DFT results

Compound & Space group & Theory & Remark & E_f [eV atom⁻¹] \\
\hline
AgBeNaSe4Si & I-4 & LDA & - & -0.56 \\
Ir3Mo4Pt & Fmm2 & LAK & doubtful: it includes the strain energy of another functional's geometry & -0.34 \\
ordered In0.375Ga0.625N & P3m1 & PET-OMat-S (machine-learned potential) & - & -0.24 \\
Au2Hf6PdW3 & Cmmm & r2SCAN & - & -0.30 \\
BaLi2S2 & I4/mmm & SCAN+rVV10 & - & -1.92 \\
CuMg2N2 & C2/m & r2SCAN & - & -0.42 \\
Ag2MgSn & P4/mmm & HSE06 & - & -0.12 \\
Ti3VAl2N2 & P3m1 & PET-MAD-S 1.6 (machine-learned potential) & - & -1.20 \\
NaNiO2 & P21/c & BEEF-vdW & - & -1.17 \\
Ca4MgSe5 & R-3m & PBEsol & - & -1.88 \\
CCoN2 & P63/mmc & r2SCAN & doubtful: a missing or small moment may come from starting with too little spin, or none & 0.19 \\
F6InNa2Tl & R3 & SevenNet-0 (machine-learned potential) & - & -2.47 \\
TeAsCl & P63mc & r2SCAN+rVV10 & doubtful: it includes the strain energy of another functional's geometry & -0.40 \\
IrNbTa2 & P42/mmc & MS-PBEl & doubtful: it includes the strain energy of another functional's geometry & -0.49 \\
Hf2Se6Sn & P-3m1 & rVV10 & - & -0.95 \\
InB4Sb5 & Imm2 & SevenNet-0 (machine-learned potential) & - & 0.35 \\